First-principles data

Crystal; Symmetry; Case; Method; Remark; Result
ZrGe3S2Se6; P1, No. 1; -; rev-vdW-DF2; -; formation energy -0.4 eV per atom
Bi2SSe2; Pnma, No. 62; -; HSE06; -; atomic volume 28 Å³ per atom
Zn5Au; P-62m, No. 189; -; PBEsol; -; electronic density of states near the Fermi level (within about 0.2 eV) 0.167 states/eV per atom
(100) Pt4Si surface; P4/nmm, No. 129; 5.9 Å film; r2SCAN; doubtful; electronic density of states near the Fermi level (within about 0.2 eV) 0.859 states/eV per atom